First-principles data

| Crystal | Case | Theory | Remark | Energy referenced to the polar Pca21 film [meV per formula unit] |
|---|---|---|---|---|
| polar orthorhombic (Pca21) Hf0.5Zr0.5O2 | epitaxially strained to the (011) plane of the polar phase at +1% biaxial strain, in its own lowest-energy orientation, single Hf16Zr16O64 SQS | GGA-PBEsol | not checked against measurements | 0.0 |